DFT results

Calculations on S₃SbZn in C2/m, monoclinic with optB86b-vdW (remark: doubtful: the gap is so narrow that the bands may be inverted) yield an electron band mass of 0.56 mₑ.